DFT results

Crystal; Symmetry; Method; Volume [Å³ per atom]
FeNiCu₂; I4̄m2; GGA-PBEsol; 11.1